First-principles data

Formula  Space group  Theory  Result
In$_{4}$MgSn$_{3}$  Immm, orthorhombic  r²SCAN  NN Mg–Sn separation 3.01 Å; NN Mg–In separation 3.07 Å; nearest-neighbour spacing d(In–In) 3.14 Å; NN In–Sn separation 3.17 Å
Mn$_{3}$Na$_{4}$S$_{8}$Ti  R-3m, rhombohedral  r²SCAN  NN Ti–S separation 2.46 Å; NN Mn–S separation 2.47 Å; NN Na–S separation 2.81 Å
ScTa2Ir9  P4/mmm  r²SCAN  NN Ta–Ir separation 2.70 Å; nearest-neighbour spacing d(Ir–Ir) 2.74 Å; NN Sc–Ir separation 2.76 Å
Al$_{2}$CoHf$_{2}$Ir$_{2}$Ni  P-4m2, tetragonal  r²SCAN  NN Co–Al separation 2.67 Å; NN Ir–Al separation 2.67 Å; NN Hf–Ir separation 2.68 Å; NN Hf–Ni separation 2.68 Å
CsGeI$_{3}$  C2/m, monoclinic  r²SCAN+rVV10  NN Ge–I separation 2.99 Å; NN Cs–I separation 4.10 Å
AlNb$_{6}$W$_{5}$  Immm, orthorhombic  r²SCAN  NN Nb–W separation 2.77 Å; NN Nb–Al separation 2.82 Å
AgMnO$_{7}$V$_{2}$  C2, monoclinic  r²SCAN+U  NN V–O separation 1.67 Å; NN Mn–O separation 1.92 Å; NN Ag–O separation 2.25 Å
BiIrO$_{6}$Pd  P4$_{2}$nm, tetragonal  r²SCAN  NN Ir–O separation 1.93 Å; NN Pd–O separation 2.04 Å; NN Bi–O separation 2.15 Å